Crystal, Space group, Functional, net magnetic moment μ [μ_B/atom]
Ga2MnPd, P4/mmm, DFT (PBEsol), 0.5